Calculated properties

With r2SCAN on HSE06 geometries, we obtain for F on N's site in wurtzite GaN (P63mc) (charge +1, spin 1/2, about Cs symmetry, nucleus: Ga with 3 N at 1.90 to 1.91 Å and 1 F at 2.07 Å, 3.44 Å from the atom with the most spin, mean of 2 alike) (remark: this charge is never the stable one; the isotropic part lacks core polarization; in a test radical the isotropic part was over 25% off the all-electron value) a ⁶⁹Ga isotropic hyperfine coupling of 69.6 MHz and a ⁶⁹Ga anisotropic hyperfine parameter b (A∥ = a + 2b) of 8.28 MHz.